{"formula": "Re3Pt", "sg": "Pm-3m", "xc": "HSE", "remark": "doubtful: it includes the strain energy of another functional's geometry", "formation energy from the elements [eV atom⁻¹]": -0.1}
{"formula": "Ru7Al3", "sg": "C2/m", "xc": "r²SCAN+SOC", "remark": "doubtful: it includes the strain energy of another functional's geometry", "formation energy from the elements [eV atom⁻¹]": -0.2}
{"formula": "Al4Co5", "sg": "I4/mmm", "xc": "HSE", "formation energy from the elements [eV atom⁻¹]": -0.4}
{"formula": "WC", "sg": "Fm-3m", "experiment": "WC (hexagonal, P-6m2): formation enthalpy -0.197 eV/atom", "xc": "GGA-PBEsol", "formation energy from the elements [eV atom⁻¹]": 0.2}
{"formula": "SrNiIrSn2", "sg": "P4/nmm", "xc": "PET-OMat-S (machine-learned potential)", "formation energy from the elements [eV atom⁻¹]": -0.4}
{"formula": "AuRhS2", "sg": "P6_3/mmc", "xc": "r²SCAN", "formation energy from the elements [eV atom⁻¹]": -0.5}
{"formula": "Bi7SbS12", "sg": "Pm", "xc": "PET-OMAD-S+D3(BJ) (machine-learned potential)", "formation energy from the elements [eV atom⁻¹]": -0.5}
{"formula": "KrF2 (krypton difluoride)", "sg": "Fm-3m", "experiment": "KrF2 (solid): formation enthalpy 0.0691 eV/atom (298 K)", "xc": "r²SCAN", "remark": "doubtful: it includes the strain energy of another functional's geometry", "formation energy from the elements [eV atom⁻¹]": 0.8}
{"formula": "HfRh4Zn2Si", "sg": "P4/mmm", "xc": "rMS-RPBEl", "remark": "doubtful: it includes the strain energy of another functional's geometry", "formation energy from the elements [eV atom⁻¹]": -0.8}
{"formula": "MgGeS3", "sg": "Pnma", "xc": "r²SCAN", "formation energy from the elements [eV atom⁻¹]": -0.6}
{"formula": "InBiSe2", "sg": "P4/mmm", "xc": "GGA-PBEsol", "formation energy from the elements [eV atom⁻¹]": -0.3}
{"formula": "HfTaGe", "sg": "P4/nmm", "xc": "PET-OMat-S (machine-learned potential)", "formation energy from the elements [eV atom⁻¹]": -0.5}